When BiMg (P2_12_12_1) is calculated with r2SCAN+rVV10 shifted to the HSE06 gap, the index of refraction along a at a wavelength of 589 nm is 3.92, the index of refraction along b at a wavelength of 589 nm is 4.36 and the refractive index n in the crystallographic c direction at λ = 589 nm is 3.95.
When C5H5O2N3 (P2_1/m) is calculated with r2SCAN+rVV10, the d_NN(C–H) is 1.08 Å, the d_NN(C–O) is 1.21 Å and the d_NN(C–N) is 1.38 Å.
We ran r2SCAN meta-GGA on SrCaPbCl6 (P42nm) and found that its r²SCAN energy gap without spin-orbit interaction is 4.99 eV.
We ran r2SCAN meta-GGA on Nb2Gd4Na2K2O13 (C2/c) and found that its ΔH_f is -3.09 eV atom⁻¹.
When SnGaPd (F-43m) is calculated with r2SCAN meta-GGA, the mean Bader basin volume V_Bader of Pd is 20.8 Å3, the mean Bader basin volume V_Bader of Ga is 17.2 Å3 and the mean Bader basin volume V_Bader of Sn is 21.9 Å3.
We ran r2SCAN meta-GGA on Li4O3H3I (P2_1/m) and found that its average volume per atom is 13.4 Å³ per atom.
We ran r2SCAN+rVV10 on HoYSe2Br2 (Pmm2) and found that its average volume per atom is 30.3 Å³ per atom.
We ran r2SCAN meta-GGA on HfCu2Ge (Cmcm) and found that its mean Bader basin volume V_Bader of Cu is 13.9 Å3, its mean Bader basin volume V_Bader of Hf is 14.1 Å3 and its mean Bader basin volume V_Bader of Ge is 17.4 Å3.
We ran r2SCAN meta-GGA on AgCuSrSi2 (I-4m2) and found that its R(450 nm) is 38 %, its R(550 nm) is 37 %, its R(633 nm) is 39 % and its R(650 nm) is 40 %.
We ran r2SCAN meta-GGA on Ca2Ir2InAl3 (Cm) and found that its In-site V_zz is 9.56 ×10²¹ V/m², its In-site field-gradient asymmetry parameter is 0.36, its absolute value of the nuclear quadrupole coupling constant of indium is 178 MHz and its highest In NQR frequency is 29.4 MHz.
When TiTbSi (P4/nmm) is calculated with r2SCAN meta-GGA, the number of electrons in occupied 5d states per Tb atom is 2.2, the E_F-referenced center of mass of the occupied Tb 5d partial DOS is -1.73 eV, the number of electrons in occupied 3d states per Ti atom is 2.9, the E_F-referenced center of mass of the occupied Ti 3d partial DOS is -1.32 eV, the number of electrons in occupied 3p states per Si atom is 3.2 and the E_F-referenced center of mass of the occupied Si 3p partial DOS is -2.26 eV.
We ran r2SCAN meta-GGA on Y4PS3 (Cmmm) and found that its C_abs/V of a small sphere in water (400–700 nm) is 42 μm²/μm³ and its C_abs/V of a small sphere in water (700–1350 nm) is 5.6 μm²/μm³.
We ran r2SCAN meta-GGA on Ta2Co2GaSb (I-42d) and found that its ratio of bulk to shear moduli (K/G) is 1.82, its longitudinal sound velocity is 5.34 km/s, its transverse sound velocity is 3.01 km/s, its v_m is 3.35 km/s, its Debye characteristic temperature is 393 K and its minimum lattice thermal conductivity is 0.98 W/m·K.
We ran r2SCAN+U on Mo2La2O7 (I4_1/a) and found that its electron effective mass in the ab plane is 1.6 m_0 and its effective electron mass in the c direction is 2.8 m_0.
We ran r2SCAN with spin–orbit coupling on SnHfO4 (I4_1/a) and found that its hole-band spin splitting is 0.00 meV, its valence-band spin-splitting coefficient α is 0.00 eV Å, its energy separation of the spin-split conduction bands is 0.00 meV and its spin-splitting parameter α of the conduction band is 0.00 eV Å.
When GaCd2AgSe4 (Pm) is calculated with r2SCAN+rVV10, the Ag-4d N(E_F) per eV per Ag atom is 0.083, the Cd-4d N(E_F) per eV per Cd atom is 0.002, the Ga-4s N(E_F) per eV per Ga atom is 0.019, the Ga-4p N(E_F) per eV per Ga atom is 0.010 and the Se-4p N(E_F) per eV per Se atom is 0.075.